Calculated properties

t-barium tin tetrafluoride, element: F | r2SCAN-L | average ¹⁹F absolute shielding σ_iso 180 ppm | intersite ¹⁹F chemical shielding spread 89 ppm